First-principles data

* Sn₃GeSe₄ (Pm), Bi_Se (site 1 of 4), 1 out of 16: HSE06 (remark: doubtful: it includes the strain energy of another functional's geometry) ΔE_sub 1.82 eV
* barium magnesium silicide (BaMg₂Si₂) (I4/mmm), Al_Mg, 1 out of 10: GGA-PBEsol ΔE_sub 0.17 eV
* intermetallic Ca₂In₈Ga (Cmmm), Sn_In (site 3 of 3), 1 out of 24: GGA-PBEsol ΔE_sub -0.01 eV
* intermetallic Zr₂Ag₃ (I4/mmm), vanadium incorporated on the zirconium sublattice, 1 out of 10: r2SCAN+D3(BJ) ΔE_sub 1.13 eV
* InSbSe (Cm), Te_Se (site 2 of 2), 1 out of 12: PBEsol+D3(BJ) (remark: doubtful: it includes the strain energy of another functional's geometry) ΔE_sub 0.54 eV
* Fe14AlSi (P4/mmm), Ni substituting for Fe (site 3 of 5), 1 in 28: r²SCAN ΔE_sub 0.18 eV
* magnesium mercury telluride (Mg₃HgTe₄) (P4̄3m), Ga_Hg, 1 out of 4: SevenNet-0 (machine-learned potential) ΔE_sub -0.24 eV
* intermetallic Ti₅Ta (P6̄2m), Mo_Ta, 1 out of 6: mBEEF (remark: doubtful: it includes the strain energy of another functional's geometry) ΔE_sub 0.21 eV
* lithium strontium arsenide (Li₄SrAs₂) (R3̄m), S_As, 1 out of 14: PET-OMat-S+D3(BJ) (machine-learned potential) ΔE_sub -1.26 eV
* laitakarite (Bi₄Se₃) (R3̄m), vanadium incorporated on the bismuth sublattice (3-fold site), 1 out of 16: PET-OMat-S+D3(BJ) (machine-learned potential) ΔE_sub 1.95 eV
* Al₂PAs (C222), Si_As (site 1 of 2), 1 out of 12: GGA-PBEsol ΔE_sub 2.26 eV
* intermetallic NbRhCuIn (F4̄3m), vanadium incorporated on the niobium sublattice, 1 out of 8: r²SCAN ΔE_sub 0.58 eV
* cesium lithium bromide (Cs₃Li₂Br₅) (Cm), S_Br (3-fold site), 1 out of 15: HSE06 ΔE_sub 2.70 eV
* hafnium zirconium niobium nitride (HfZrNb₂N₄) (P1̄), O_N (next to 1 Hf, 3 Nb and 2 Zr), 1 out of 16: GGA-PBEsol ΔE_sub -1.21 eV
* intermetallic UCo₃ (C2/m), Rh_Co (site 1 of 3), 1 out of 27: r²SCAN ΔE_sub -0.35 eV
* zirconium tantalum iridium silicide (ZrTaIr₂Si₂) (P2₁/m), Sc_Ta, 1 out of 4: HSE06 (remark: doubtful: it includes the strain energy of another functional's geometry) ΔE_sub -0.88 eV
* BaGe₇P₁₂ (R3̄), Sb_Ge (6-fold site), 1 out of 14: r2SCAN+SOC ΔE_sub 0.76 eV
* magnesium mercury zinc sulfide (MgHg₂ZnS₄) (R3m), Au_Zn, 1 out of 4: PET-OMat-S (machine-learned potential) ΔE_sub 2.18 eV
* Nb3Ru5B2 (P4/mbm), Cl substituting for B, 1 in 8: optPBE-vdW (remark: doubtful: it includes the strain energy of another functional's geometry) ΔE_sub 5.08 eV
* Ta3Sn (Pm-3n), V substituting for Ta, 1 in 24: HSE06 ΔE_sub 0.13 eV
* intermetallic TiTaNbRh (F4̄3m), Zr_Ta, 1 out of 8: GGA-PBEsol ΔE_sub 0.12 eV
* intermetallic Nb₆RuIn (Pm3̄), Ir_Ru, 1 out of 4: GGA-PBEsol ΔE_sub -0.85 eV
* delta-HfN, Lu_Hf, 1 out of 27: HSE06 (remark: doubtful) ΔE_sub -0.33 eV
* strontium gold arsenide (SrAuAs) (P6₃/mmc), Se_As, 1 out of 8: r2SCAN+rVV10 ΔE_sub 0.08 eV